DFT results

According to DFT-r2SCAN, an O atom (neighbours Zn at 1.95 Å (which has 4 O), In at 2.17 Å (3 O), In at 2.19 Å (5 O), In at 2.25 Å (5 O); 2.82 Å from the defect) at an O vacancy holding one H (charge 0; as H on metal; the missing O was bonded to 4 In; nearest metals In at 2.2 Å, In at 2.3 Å, In at 2.6 Å, In at 2.7 Å and Ga at 3.6 Å) in amorphous InGaZnO4 of low density (5.53 g/cm³) (remark: a learned potential made the glass; this form is never the stable one in HSE06) has a local s spin magnetization inside the PAW sphere of 0.010 electrons and an atomic p spin population (PAW sphere) of 0.092 electrons.